Relaxed structures from a DFT study of these cases:
- bulk polar (Pca21) Hf0.5Zr0.5O2; ordered alloy, stress-free
- bulk fcc Ir; stress-free
- a shorted capacitor of polar (Pca21) Hf0.5Zr0.5O2 (111) between Ir(111) electrodes; 6 cation planes thick, ordered alloy, fcc Ir strained to fit the film, abrupt single-domain model

They can include metastable forms, forms that only their symmetry keeps from distorting, and reference structures, such as a clean host or a free molecule. Many lattices were held, and may come from another functional. Learned potentials proposed many of the starting structures, and made any amorphous part.

A periodic stack of film and electrode (12 Hf, 35 Ir, 47 O and 12 Zr atoms), relaxed in r2SCAN+rVV10 with its third lattice vector free:
106
Lattice="-3.4862 6.227 0 -7.2698 0 0 -3.0139 -1.5005 29.1937" pbc="T T T"
Hf -8.982 3.228 0.168
O -3.456 2 0.51
O -9.083 5.317 0.909
O -7.003 3.061 0.981
O -0.674 0.401 1.64
O -4.621 3.736 1.913
O -3.364 -0.025 2.049
O -9.164 3.202 2.293
Hf -3.571 2.017 2.714
O -5.497 1.153 2.759
Zr -7.289 2.095 2.827
Zr -8.689 5.253 2.955
Hf -5.184 5.339 3.03
O -6.951 4.109 3.507
O -1.77 1.193 3.769
O -10.52 5.106 3.858
O -4.117 2.526 4.617
O -8.095 5.836 4.949
O -6.844 2.122 5.05
O -5.372 5.317 5.188
O -8.98 3.305 5.668
Hf -7.03 4.139 5.702
Zr -1.43 1.16 5.841
Zr -3.519 4.213 5.789
Hf -5.171 1.237 5.998
O -6.969 0.005 6.398
O -3.222 1.05 6.797
O -5.232 3.313 6.761
O -7.624 4.682 7.608
O -8.071 1.759 7.831
O -10.272 4.297 8.039
O -5.34 1.137 8.187
O -5.188 5.411 8.517
Hf -7.092 0.079 8.595
Zr -3.469 0.119 8.757
Zr -4.863 3.293 8.852
Hf -8.617 3.366 8.903
O -3.124 2.14 9.353
O -6.683 3.139 9.732
O -7.569 0.55 10.491
O -4.254 3.939 10.746
O -3.038 0.101 10.877
O -8.821 3.471 11.011
O -5.161 1.315 11.446
Hf -3.218 2.195 11.536
Zr -6.978 2.247 11.679
Zr -8.324 5.425 11.843
Hf -4.83 5.504 11.926
O -6.558 4.251 12.334
O -8.76 1.399 12.578
O -10.157 5.421 12.708
O -3.928 2.877 13.262
O -4.092 -0.109 13.667
O -6.577 2.225 13.806
O -1.509 -0.675 14.079
O -8.596 3.622 14.233
Hf -6.724 4.341 14.559
Zr -8.295 1.337 14.734
Hf -4.856 1.441 14.695
Zr -10.46 4.315 14.672
O -6.429 0.169 15.24
O -10.207 1.828 15.33
O -5.032 3.432 15.401
Ir -5.849 0.607 17.28
Ir -7.274 5.072 17.319
Ir -8.431 -0.236 17.428
Ir -10.417 1.542 17.376
Ir -7.845 2.444 17.372
Ir -5.215 3.343 17.425
Ir -9.863 4.216 17.45
Ir -4.262 0.358 19.514
Ir -6.289 2.114 19.542
Ir -6.881 -0.532 19.617
Ir -8.909 1.255 19.586
Ir -10.955 3.016 19.576
Ir -8.317 3.932 19.611
Ir -5.736 4.792 19.579
Ir -5.322 -0.807 21.801
Ir -9.985 0.074 21.789
Ir -7.357 0.976 21.8
Ir -4.744 1.854 21.789
Ir -9.39 2.741 21.807
Ir -6.782 3.633 21.802
Ir -11.424 4.524 21.79
Ir -8.422 -0.201 23.943
Ir -3.797 -1.104 24.023
Ir -5.797 0.692 24.048
Ir -10.478 1.558 24.019
Ir -7.829 2.465 24.03
Ir -5.226 3.34 24.004
Ir -9.882 4.236 24.025
Ir -10.94 3.055 26.148
Ir -12.961 4.869 26.12
Ir -6.901 -0.499 26.179
Ir -4.245 0.363 26.223
Ir -8.876 1.267 26.153
Ir -6.317 2.19 26.256
Ir -8.358 3.943 26.264
O -10.932 2.977 28.129
O -4.11 0.141 28.282
O -6.354 2.635 28.377
O -8.53 3.836 28.66
O -8.685 -0.322 28.754
Hf -6.573 4.681 28.949
Zr -8.222 1.66 29.094
Zr -10.428 4.72 29.098
